Computed values

When the reaction O-SnMe3* + NH3 → O-SnMe2(NH2)* + CH4 (co-reactant's ligand exchange; following O-H* + SnMe4 → O-SnMe3* + CH4; the grafted Sn is bonded to one O of the surface) on (101) surface of α-cristobalite SiO2 with 4.9 Q³ silanols per nm² (1.63 nm² surface cell) is calculated with transition-state theory on RPBE//r2SCAN+rVV10 (remark: r2SCAN+rVV10 missed its lab check on barriers; a higher saddle may lie on the way), the log10 of the rate of crossing the barrier in s⁻¹ (from the gas at 1 Torr, per free site, 100 °C) is -19.4, the log10 of the rate of crossing the barrier in s⁻¹ (from the gas at 1 Torr, per free site, 200 °C) is -15.0, the log10 of the rate of crossing the barrier in s⁻¹ (from the gas at 1 Torr, per free site, 300 °C) is -12.0, the log10 of the rate of crossing the barrier in s⁻¹ (from the gas at 1 Torr, per free site, 400 °C) is -10.0, the log10 of the rate constant of crossing the barrier in s⁻¹ (from the adsorbed state, 100 °C) is -12.8 and the log10 of the rate constant of crossing the barrier in s⁻¹ (from the adsorbed state, 200 °C) is -7.7.
When the etch step Cl2(g) → Cl (on a further Si) + Cl (on the site's own Si and its neighbour Si), with the surface's Si-Si and Si-Si parted (the first reaction of Cl2 near the Si-Si back bond of (*Si)(*SiH)2SiCl) on Si(110), with one H on each top Si atom (1.25 nm² cell) is calculated with transition-state theory on HSE06-D3(BJ)//r2SCAN+rVV10 (remark: r2SCAN+rVV10 missed its lab check on barriers; a lower path may exist; another bond may react more easily), the log10 of the rate of crossing the barrier in s⁻¹ (from the gas at 1 Torr, per free site, 25 °C) is -9.8, the log10 of the rate of crossing the barrier in s⁻¹ (from the gas at 1 Torr, per free site, 250 °C) is -4.4, the log10 of the rate of crossing the barrier in s⁻¹ (from the gas at 1 Torr, per free site, 600 °C) is -1.4, the log10 of the rate constant of crossing the barrier in s⁻¹ (from the adsorbed state, 25 °C) is -3.1 and the log10 of the rate constant of crossing the barrier in s⁻¹ (from the adsorbed state, 250 °C) is 3.5.